Simulation summary

According to r2SCAN on r2SCAN+rVV10 geometries, a vacuum-separated HfO$_2$ (110) slab containing 4 cation planes and constructed from the nonpolar orthorhombic structure (space group Pbcn) (indices based on a 4.9 × 5.7 × 5.2 Å unit cell, bare surfaces) (remark: not checked against measurements) has an E$_{surf}$ (mean of both faces) of 1.61 J m-2, an E − E(bulk monoclinic P21/c) of 585.5 meV per cation, a parent bulk phase energy with the monoclinic (P21/c) bulk set to zero of 92.7 meV per cation and a magnitude of the vacuum-level offset between the two faces of 0.00 eV.
At the one-shot HSE06 on r2SCAN+rVV10 orbitals and geometries level, an isolated slab with 8 metal-atom layers built from bulk P21/c ZrO$_2$ in the (110) orientation (HF uptake: 1 per 39 Å² per face) (remark: not checked against measurements) shows an E$_{surf}$ (mean of both faces, relative to the crystal and free HF at 0 K) of 0.42 J m-2, a relative energy ΔE taking the bulk m-phase (P21/c) and isolated HF at 0 K as zero of 126.5 meV per cation and an integral adsorption energy per HF, starting from the uncovered film (negative for exothermic uptake) of -2.289 eV.